Calculated properties

At the r2SCAN-D4/SMD//B3LYP-D4 level, the aqueous cleavage of the Si-C bond of Si(CH3)(OH)2-CH3 (a cluster model of a low-k organosilicate) by HF2⁻ (3 further explicit waters, etchant at 1 mol/L, associative path) (remark: this method missed its lab check) shows a complexation free energy at 25 °C (reactant complex minus separated reactants) of 7.8 kJ/mol, a Gibbs free energy change at 25 °C from the separated reactants to transition state 1 (Si-F bond-forming step) of 64.6 kJ/mol, a Gibbs free energy of the intermediate (adduct) relative to the separated reactants at 25 °C of 60.3 kJ/mol, a ΔG of TS2 vs. separated reactants (Si–C cleavage + H transfer, 25 °C) of 141.9 kJ/mol and a Gibbs free energy change from the separated reactants to the product complex at 25 °C of -100.7 kJ/mol.
At the r2SCAN-D4/SMD//B3LYP-D4 level, the aqueous cleavage of the Si-Ge bond of SiH2-Ge on an edge of a ten-atom cage cut from silicon and capped with H, as on a (100) face, with Si elsewhere (a cluster model of SiGe) by HF (3 further explicit waters, etchant at 1 mol/L, associative path) (remark: this method missed its lab check) shows a complexation free energy at 25 °C (reactant complex minus separated reactants) of 27.7 kJ/mol, a relative Gibbs energy of TS1 (Si-F bond forming and H transfer, 25 °C, separated reactants taken as zero) of 74.7 kJ/mol, a relative free energy ΔG of the adduct IM1 at 25 °C (separated reactants taken as zero) of 68.6 kJ/mol, a ΔG(IM2) relative to isolated reactants (bond cleaved, new group on central atom, T = 25 °C) of 77.5 kJ/mol, a Gibbs free energy change at 25 °C from the separated reactants to the third transition state (2 H transfers) of 72.3 kJ/mol and a Gibbs free energy change from the separated reactants to the product complex at 25 °C of -6.4 kJ/mol.